Calculated properties

Compound, Case, Method, Remark, Result
amorphous In-Ga-Zn oxide (In:Ga:Zn = 1:1:2), "Zn atom (bonded to 4 O at 1.93 to 2.04 Å), defect-free, quenched sample 6", HSE06 on r2SCAN geometries, such values missed their lab check; a learned potential made the glass, quadrupole coupling C_Q of ⁶⁷Zn 14.5 MHz
InGaZnO4 in the amorphous phase, "Zn atom (with a share of the trapped electrons; neighbours O at 1.97, 1.98 and 2.09 Å; nearest metal In at 2.58 Å; 1.84 Å from the defect) at an O vacancy (charge 0; the missing O was bonded to 2 In and 2 Zn; nearest metals In at 1.7 Å, Zn at 1.8 Å, In at 2.4 Å, Ga at 3.0 Å and Zn at 3.5 Å)", DFT (r2SCAN), such values missed their lab check; a learned potential made the glass; includes a lasting rearrangement of the glass, quadrupole coupling C_Q of ⁶⁷Zn 13.3 MHz; field-gradient asymmetry η 0.71
amorphous indium zinc oxide with an atomic In:Zn ratio of 1:1, "Zn atom (bonded to 4 O at 1.95 to 2.01 Å), defect-free, quenched sample 2", HSE06 on r2SCAN geometries, such values missed their lab check; a learned potential made the glass, quadrupole coupling C_Q of ⁶⁷Zn 33.7 MHz
amorphous In-Ga-Zn-O (In:Ga:Zn = 3:1:2), "Zn atom (bonded to 4 O at 1.89 to 2.06 Å), defect-free, quenched sample 6", LAK on r2SCAN geometries, "such values missed their lab check; a learned potential made the glass; the sign means little, as η is near 1", quadrupole coupling C_Q of ⁶⁷Zn 19.6 MHz